- a 2-atom Mg cluster on α-cristobalite SiO2(101) with 2.4 OSiMe3 and 2.4 OH per nm², unreacted with the surface: HSE06+D3(BJ)//r2SCAN+rVV10 (remark: the same calculation in r2SCAN+rVV10 missed its lab check; an atom lies within the surface) energy difference between heaped or upright and flat-lying structures (former minus latter) -0.18 eV